First-principles data

crystal & space group & case & theory & result \\
\hline
BaSeF & Cmce & - & r²SCAN+rVV10 & shear modulus 20 GPa; Young's modulus 53 GPa \\
trigonal BaLa8CoSi6O26 & P3 & - & DFT-r2SCAN & volume 14 Å³/atom \\
orthorhombic Be2PN3 & Cmc21 & - & r²SCAN+rVV10 & energy of formation -1.2 eV/atom \\
α-copper(II) orthovanadate & P-1 & - & r²SCAN+DMFT at 600 K & magnetic ions' share of the states at the poorer edge of the gap by DMFT, taken as 0 if there is no gap or a wide band sets it 42 % \\
monoclinic magnesium chromate & C2/m & - & DFT-r2SCAN & bulk modulus 95 GPa \\
monoclinic aluminum niobate & - & - & DFT-HSE06 & calculated band gap 5.1 eV \\
orthorhombic Zr2CuGe4 & Amm2 & - & DFT-r2SCAN & energy of formation -0.3 eV/atom \\
orthorhombic strontium metaborate & Pbcn & - & DFT-r2SCAN & bulk modulus 76 GPa \\
rhombohedral ordered W0.875Mo0.125 & R-3m & (10-14) facet & DFT-r2SCAN & surface energy 3.6 J/m2 \\
orthorhombic RbInTe & Pnma & (100) facet & DFT-r2SCAN & surface energy 0.2 J/m2 \\
tetragonal zinc diselenide & P-421m & - & DFT-r2SCAN & density 4.81 g/cm³; energy above competing phases 97 meV/atom; cohesive energy 2.65 eV/atom \\
cubic Zn3BeTe4 & P-43m & - & DFT-r2SCAN & volume 27 Å³/atom \\